Calculated properties

Crystal, Symmetry, System, Theory, Remark, Result
Y adatom on Al-terminated D019 Al3Y(10-11), -, "ideal cut, lowest-energy termination", RPBE + transition-state theory with r2SCAN vibrations, the same calculation in r2SCAN missed its lab check on pure metals' adatoms; its lowest form is Y on Al's site plus Al adatom; this ideal face wouldn't be stable in equilibrium, "log10 of the surface-defect hopping diffusivity in cm²/s at 300 °C, parallel to [010] -7.8; log10(δD_s / cm³ s⁻¹) at 100 °C along [010], stoichiometric crystal -34.5; log10(δD_s / cm³ s⁻¹) at 300 °C along [010], stoichiometric crystal -25.3; log10(δD_s / cm³ s⁻¹) at 400 °C along [010], stoichiometric crystal -22.8"
IrSi, Pnma, interstitial Ir, r2SCAN + transition-state theory with r2SCAN vibrations, "this method missed its lab check on diffusion in compounds; the perfect crystal would probably distort at 0 K; the crystal distorts easily, so it may depend on the cell", "log10 Dd ∥ b (defect diffusivity in cm²/s, T = 300 °C) -18.7"
Al surface vacancy on C15 Al2Lu(111) (Al-terminated), -, "ideal cut, lowest-energy termination", r2SCAN + transition-state theory with r2SCAN vibrations, this method missed its lab check on pure metals' adatoms, log10[D_defect (cm²/s)] at T = 300 °C -8.6; common logarithm of the surface mass-transport product δD (cm³/s) in stoichiometric material at 100 °C -33.5; common logarithm of the surface mass-transport product δD (cm³/s) in stoichiometric material at 300 °C -24.9; common logarithm of the surface mass-transport product δD (cm³/s) in stoichiometric material at 400 °C -22.5
Ta2Si, I4/mcm, interstitial Si, PBEsol + transition-state theory with r2SCAN vibrations, the same calculation in r2SCAN missed its lab check on diffusion in compounds, "log10 Dd ∥ c (defect diffusivity in cm²/s, T = 300 °C) -10.5"
single silicon atom adsorbed on the Si/Ta-terminated (11-20) facet of TaSi2 in the C40 structure, -, "ideal cut, lowest-energy termination", PBEsol + transition-state theory with r2SCAN vibrations, the same calculation in r2SCAN missed its lab check on pure metals' adatoms; this ideal face wouldn't be stable in equilibrium, log10 of the defect diffusivity perpendicular to [001] in cm²/s at 300 °C -11.2
adsorbed lithium atom on the Al/Li-terminated (110) facet of Al3Li in the cubic L1_2 phase, -, top atoms shifted to the lowest form found in the cut's own cell, RPBE + transition-state theory with r2SCAN vibrations, the same calculation in r2SCAN missed its lab check on pure metals' adatoms; this form of the face wouldn't be stable in equilibrium, "log10 of the surface-defect hopping diffusivity in cm²/s at 300 °C, parallel to [001] -6.3"
adsorbed Al atom on Al/Ni-terminated NiAl(110) (CsCl structure), -, ideal cut, RPBE + transition-state theory with r2SCAN vibrations, the same calculation in r2SCAN missed its lab check on pure metals' adatoms, "log10 of the surface-defect hopping diffusivity in cm²/s at 300 °C, parallel to [001] -4.4; log10(δD_s / cm³ s⁻¹) at 100 °C along [001], stoichiometric crystal -28.5; log10(δD_s / cm³ s⁻¹) at 300 °C along [001], stoichiometric crystal -21.6; log10(δD_s / cm³ s⁻¹) at 400 °C along [001], stoichiometric crystal -19.7"
the Si adatom on Si-terminated MnP-type PdSi(011), -, "ideal cut, lowest-energy termination", RPBE + transition-state theory with r2SCAN vibrations, the same calculation in r2SCAN missed its lab check on pure metals' adatoms; this ideal face wouldn't be stable in equilibrium, "log10 of the surface-defect hopping diffusivity in cm²/s at 300 °C, parallel to [100] -7.2"
CuAl, C2/m, "interstitial copper, cell with β = 125°", PBEsol + transition-state theory with r2SCAN vibrations, the same calculation in r2SCAN missed its lab check on diffusion in compounds, "log10 Dd ∥ b (defect diffusivity in cm²/s, T = 300 °C) -13.7"
Hf2Si (dihafnium silicide), I4/mcm, hafnium-site vacancy, RPBE + transition-state theory with r2SCAN vibrations, the same calculation in r2SCAN missed its lab check on diffusion in compounds, log10 of the defect diffusivity in the basal plane in cm²/s at 300 °C -17.0
Si adatom on the mixed Hf/Si-terminated HfSi(110) surface (FeB structure), -, ideal cut, RPBE + transition-state theory with r2SCAN vibrations, "the same calculation in r2SCAN missed its lab check on pure metals' adatoms; another, rearranged cut of this plane is lower; this ideal face wouldn't be stable in equilibrium", "log10 of the surface-defect hopping diffusivity in cm²/s at 300 °C, parallel to [001] -12.7"
PtAl2 (platinum dialuminide), Fm-3m, complex of one Pt atom on an Al site and one Al vacancy, PBEsol + transition-state theory with r2SCAN vibrations, the same calculation in r2SCAN missed its lab check on diffusion in compounds; its lowest form is 2 × Al vacancy plus Pt interstitial; a lower path may exist, "log10 Dd (Dd in cm²/s, diffusivity of the defect itself, T = 300 °C) -15.2"